Simulation summary

| Compound | Space group | Theory | Result | lab value |
|---|---|---|---|---|
| Li2ZrGe2O7 | P-1 | r2SCAN | net magnetization 0.00 Bohr magnetons per atom | - |
| LiScNiAl3 | Cmcm, no. 63 | PBE | calculated band gap E_g 0.00 eV | - |
| Cs2AgH3 | P2_1/c, no. 14 | r2SCAN | cell volume per atom 26.9 Å³/atom | - |
| Cs2NSe6 | P-1 | HSE06 under pressure (with r²SCAN's cells and pressures) | derivative of the minimum direct HSE06 bandgap with respect to ln V 0.38 eV | - |
| cinnabar (mercury(II) sulfide) | P3_221, no. 154 | r²SCAN+rVV10 | calculated band gap E_g 1.64 eV | band gap = 2.0 eV (red form) |
| Li8V9O12(AsO4)7 | Pm, no. 6 | r²SCAN+U | formation energy from the elements -2.13 eV/atom | - |
| Mn4Rh5Ge | R-3m, no. 166 | r²SCAN+rVV10 | cell volume per atom 13.8 Å³/atom | - |
| BaBi4O6Br2 | I4/mmm, no. 139 | r²SCAN+rVV10 | cell volume per atom 19.6 Å³/atom | - |
| Th(AsO4)Cl | C2/c, no. 15 | r2SCAN | calculated density 4.47 g/cm³; formation energy with respect to competing phases 79 meV atom⁻¹; energy of cohesion 5.53 eV/atom | - |
| Cs4CrAgAs2 | Imm2, no. 44 | r2SCAN | net magnetization 0.00 Bohr magnetons per atom | - |
| Zr2C (dizirconium carbide) | R-3m, no. 166 | rev-vdW-DF2 | calculated density 6.33 g/cm³; formation energy with respect to competing phases 19 meV atom⁻¹; Fermi-level density of states 0.53 per eV per atom | - |
| Li3Cr2O5 | C2/m | r²SCAN+U | maximum local magnetic moment 2.28 Bohr magnetons; μ_0M_s 0.00 T; magnetic energy difference ΔE = E_other − E_FM (lowest-energy other order) -2 meV per magnetic atom | - |